Calculated properties

columbite-type Ta2CdO6; DFT-HSE06; lattice thermal conductivity along a at 300 K by the Boltzmann equation in HSE06 3.73 W/(m K); lattice thermal conductivity along b at 300 K by the Boltzmann equation in HSE06 3.07 W/(m K); lattice thermal conductivity along c at 300 K by the Boltzmann equation in HSE06 4.51 W/(m K); free path beyond which half of the heat is carried at 300 K by the Boltzmann equation in HSE06 33.9 nm; mean lattice thermal conductivity with one isotope of each element at 300 K by the Boltzmann equation in HSE06 3.81 W/(m K); share of the heat-carrying phonons' scattering that is by four-phonon collisions at 300 K by the Boltzmann equation in HSE06 7.2 %
ZrBa3F10 (space group Cmcm, no. 63), temperature: 50; DFT-r2SCAN; lattice thermal conductivity in its best direction at 50 K by the Boltzmann equation in r2SCAN 4.46 W/(m K); mean lattice thermal conductivity with one isotope of each element at 50 K by the Boltzmann equation in r2SCAN 3.98 W/(m K); share of the heat-carrying phonons' scattering that is by four-phonon collisions at 50 K by the Boltzmann equation in r2SCAN 9.9 %; free path beyond which half of the heat is carried at 50 K by the Boltzmann equation in r2SCAN 140.6 nm; lattice thermal conductivity along a at 50 K by the Boltzmann equation in r2SCAN 4.46 W/(m K); lattice thermal conductivity along b at 50 K by the Boltzmann equation in r2SCAN 3.16 W/(m K)
Mo4W2Ta3 (space group I4/mmm, no. 139); r2SCAN+rVV10; net moment 0.0 μB/atom
AlCa3SbO7 (space group I4mm, no. 107); DFT-HSE06; energy of formation -2.6 eV/atom
Ga3Sc10Sb3 (space group P-62m, no. 189); r2SCAN, with independent particles; film's extinction coefficient k at 365 nm 1.83; film's refractive index n at 365 nm 2.46
Ga3Co2Sr (space group P6/mmm, no. 191); DFT-r2SCAN; energy of formation -0.2 eV/atom
Al6Co (space group Cmcm, no. 63); DFT-r2SCAN; ratio of the second-greatest to the greatest of the three principal plasma energies 0.86; share of sunlight that a flat surface absorbs 30 %; transmittance of daylight through a film 10 nm thick 12 %; plasmonic quality −ε1/ε2 at 633 nm 0.37; reflectance at 633 nm 71 %; contrast of the reflectance between polarisations at 633 nm 5 points
Sn2ZnSb3 (space group P-4m2, no. 115); r2SCAN+rVV10, with independent particles; film's extinction coefficient k at 193 nm 2.09; film's refractive index n at 193 nm 0.46
Sc4CaSi3O13 (space group P63, no. 173); DFT-r2SCAN; lattice thermal conductivity in its best direction at 300 K by the Boltzmann equation in r2SCAN 5.02 W/(m K)
MnU (space group I213, no. 199); DFT-r2SCAN; mean linear thermal expansion at 300 K in the full quasi-harmonic approximation by r2SCAN 15.7 10⁻⁶/K; share of the positive part of the expansion at 300 K that modes with a negative Grüneisen parameter cancel, by r2SCAN 6 %
GeTeSe (space group P21/m, no. 11); r2SCAN+rVV10 (remark: without scattering by electrons); lattice thermal conductivity along a at 300 K by the Boltzmann equation in r2SCAN 0.77 W/(m K); lattice thermal conductivity along b at 300 K by the Boltzmann equation in r2SCAN 2.92 W/(m K); lattice thermal conductivity along c at 300 K by the Boltzmann equation in r2SCAN 0.85 W/(m K); mean lattice thermal conductivity with one isotope of each element at 300 K by the Boltzmann equation in r2SCAN 1.57 W/(m K); lattice thermal conductivity in its best direction at 300 K by the Boltzmann equation in r2SCAN 2.92 W/(m K)
Ca2Ti3O8 (space group C2/m); DFT-r2SCAN; bulk modulus 141 GPa
langasite-type TaGa3Ba3Si2O14, (11-20) face; DFT-r2SCAN (remark: may be polar); surface energy 1.4 J/m2
In2Cu2SeS3 (space group C2, no. 5); Boltzmann equation in r2SCAN; share of the lattice thermal conductivity that is tunnelling between modes at 300 K by the Boltzmann equation in r2SCAN 1.56 %; ratio of the lattice thermal conductivity in r2SCAN at 300 K in the best direction to that in the worst 1.2; lattice thermal conductivity in r2SCAN at 300 K in the worst direction 6.27 W/(m K); mean width of the phonons, as a share of their frequency, in r2SCAN at 300 K 2.8 %; mean lattice thermal conductivity at 300 K by the Boltzmann equation in r2SCAN 6.85 W/(m K)
ilmenite-type NbNaO3, temperature: 300, carriers: holes, doping: 19; r2SCAN's bands with HSE06's correction to the gap (without spin-orbit coupling); calculated band gap of the bands used 5.60 eV
Bi3Ga4As (space group P-43m, no. 215); r2SCAN+rVV10; shear modulus 28 GPa; Young's modulus 70 GPa